Calculated properties

| Formula | Symmetry | Functional | Result |
|---|---|---|---|
| ZrPS | P4/nmm | DFT-r2SCAN | ⟨V_Bader⟩(Zr) 12.5 Å³; ⟨V_Bader⟩(P) 17.0 Å³; ⟨V_Bader⟩(S) 21.6 Å³ |
| Pt2Sr3Ba | C2/m | r2SCAN+rVV10 | ⟨V_Bader⟩(Ba) 38.3 Å³; ⟨V_Bader⟩(Sr) 34.4 Å³; ⟨V_Bader⟩(Pt) 47.3 Å³ |
| SnTiLi4O6 | C2 | DFT-r2SCAN | ⟨V_Bader⟩(Li) 3.0 Å³; ⟨V_Bader⟩(Ti) 6.7 Å³; ⟨V_Bader⟩(Sn) 9.6 Å³; ⟨V_Bader⟩(O) 14.1 Å³ |
| GaAu2Mg8 | Immm | DFT-r2SCAN | ⟨V_Bader⟩(Mg) 7.5 Å³; ⟨V_Bader⟩(Au) 53.2 Å³; ⟨V_Bader⟩(Ga) 49.1 Å³ |